Calculated properties

| Formula | Method | Remark | Result |
|---|---|---|---|
| Ba4As2O(001) deposited on Ge4As2Te7(0001), lattice match 2 | r²SCAN+rVV10 with HSE06 band edges | - | valence band step from the substrate to the film -0.277 eV; conduction band step from the substrate to the film 0.691 eV |
| InGa3N4(010) [wurtzite (11-20)] deposited on MgGeN2(010) | r²SCAN+rVV10 with HSE06 band edges | - | valence band step from the substrate to the film 0.922 eV; conduction band step from the substrate to the film -1.06 eV |
| SnO2(100) deposited on LiOH(001) | r²SCAN+rVV10 with HSE06 band edges | - | valence band step from the substrate to the film -2.22 eV; conduction band step from the substrate to the film -5.55 eV |
| 1L MoSe2 in contact with NbN(100) | r²SCAN+rVV10 with HSE06 band edges | this method failed a lab check: a barrier's change between two contacts, against spectra | Schottky barrier to the conduction band 0.340 eV; Schottky barrier to the valence band 1.46 eV |
| Ca2SnO4(010)/ZnO(0001)B junction, lattice match 2 | r²SCAN+rVV10 | - | W_sep 2.38 J/m2; minimum distance across the interface d_min 1.98 angstrom |
| Pm-3m HfIr3(111) on P63mc BeO(0001)B, fit 2 | r²SCAN+rVV10 | - | minimum distance across the interface d_min 2.24 angstrom; interface dipole (ID) 2.06 eV |
| LaNbO4(22-1) deposited on YOF(01-12), lattice match 2 | r²SCAN+rVV10 with HSE06 band edges | - | valence band step from the substrate to the film 0.167 eV; conduction band step from the substrate to the film -1.23 eV |
| SnS on WTeS | r²SCAN+rVV10 with HSE06 band edges | this method failed a lab check: barrier for holes | valence band step from the top layer to the bottom layer -0.804 eV |
| Au(111)/c-BN(110) junction | r²SCAN+rVV10 | this method failed a lab check: work of separation | W_sep 0.574 J/m2 |
| MoO3(100)/KH(110) junction | r²SCAN+rVV10 | - | W_sep 0.569 J/m2; minimum distance across the interface d_min 2.67 angstrom; interface dipole (ID) 2.47 eV |
| Ba2BiSbO6(01-12)/PbS(100) junction | r²SCAN+rVV10 | - | minimum distance across the interface d_min 2.39 angstrom |
| δ-NbN(100)/K2UO4(001) junction | r²SCAN+rVV10 | - | minimum distance across the interface d_min 2.14 angstrom; interface dipole (ID) 1.21 eV |
| PtSTe/PtSSe bilayer | r²SCAN+rVV10 with HSE06 band edges | this method failed a lab check: barrier for holes | valence band step from the top layer to the bottom layer -0.913 eV |
| Ru(0001) on top of MgAl2O4(001) | r²SCAN+rVV10 with HSE06 band edges | - | Schottky barrier to the conduction band 3.21 eV |
| Fm-3m TiC(100) on P-3m1 Mg3Sb2(10-11) | r²SCAN+rVV10 | this method failed a lab check: work of separation | W_sep 0.842 J/m2 |
| SrF2(111)/Sb2Te3(0001) junction | r²SCAN+rVV10 | - | W_sep 0.245 J/m2; minimum distance across the interface d_min 3.64 angstrom; interface dipole (ID) 0.000658 eV |
| BaMg2Sb2(10-11)/BaSiN2(010) junction | r²SCAN+rVV10 | - | W_sep 0.744 J/m2; minimum distance across the interface d_min 2.22 angstrom; interface dipole (ID) 2.35 eV |
| Pbcn W2C(010) on P42/n Ag4SiO4(110) | r²SCAN+rVV10 with HSE06 band edges | this method failed a lab check: a barrier's change between two metals on one substrate | Schottky barrier to the conduction band 0.511 eV; Schottky barrier to the valence band 1.29 eV |
| GeAsSe(001) deposited on Sr3GeO(010) | r²SCAN+rVV10 with HSE06 band edges | - | valence band step from the substrate to the film -1.21 eV; conduction band step from the substrate to the film 0.413 eV |
| In2Se3-oct on BiI3 | r²SCAN+rVV10 with HSE06 band edges | this method failed a lab check: barrier for holes | valence band step from the top layer to the bottom layer 0.0515 eV |
| CaCrO4(110) deposited on LaYO3(110) | r²SCAN+rVV10 with HSE06 band edges | - | valence band step from the substrate to the film -1.66 eV; conduction band step from the substrate to the film -4.45 eV |
| Nb(110) on Zr-ended SrZrO3(101) (orthorhombic perovskite structure) | r²SCAN+rVV10 | this method failed a lab check: a work of adhesion's change between two substrates | W_sep 1.80 J/m2; W_ad (capped at 2γ_metal) 1.80 J/m2; Young's contact angle 106 degrees |
| interface between EuSi2 and Ge(110) | r²SCAN | - | specific interface energy γ_i 0.241 J/m2 |
| Sc2C(01-11)/ZnCl2(010) junction | r²SCAN+rVV10 | - | minimum distance across the interface d_min 2.55 angstrom; interface dipole (ID) -1.28 eV |
| Li2WS4 (2L) | r²SCAN+rVV10 | this method failed a lab check: work of separation | work of separation W_sep 0.145 J/m2 |
| CrI3 (2L) | r²SCAN+rVV10 | - | work of separation W_sep 0.213 J/m2; shear stiffness per unit area 9.73 GPa/nm; interlayer gap d_gap (nucleus to nucleus) 3.53 angstrom |
| VN(100)/NiS(11-20) junction | r²SCAN+rVV10 | - | W_sep 1.28 J/m2; minimum distance across the interface d_min 1.84 angstrom; contact potential -1.59 eV |
| CoSi2(110)/cubic CdSe(110) junction | r²SCAN+rVV10 | this method failed a lab check: work of separation | W_sep 1.03 J/m2 |
| interface between Ti3SiC2 and AlSb(001) | r²SCAN with HSE06 band edges | this method failed a lab check: a barrier's change between two contacts on one III–V crystal; this method failed a lab check: a barrier's change between two nitrides or other such compounds on Si or Ge | Schottky barrier to the conduction band 0.903 eV; Schottky barrier to the valence band 0.668 eV |
| Hf(0001)/CdZnTe2(100) [zincblende (110)] | r²SCAN+rVV10 with HSE06 band edges | this method failed a lab check: a barrier's change between two metals on one substrate | Schottky barrier to the conduction band 0.311 eV; Schottky barrier to the valence band 1.22 eV |
| amorphous AlLaO3 on GaN | r²SCAN | a learned potential made the glass | volumetric mass density of the gate dielectric 4.78 g/cm3; ion-clamped dielectric constant of the insulator 3.42 |
| KMgF3(100) deposited on SrTiO3(100) | r²SCAN+rVV10 with HSE06 band edges | - | valence band step from the substrate to the film -3.92 eV; conduction band step from the substrate to the film 2.55 eV |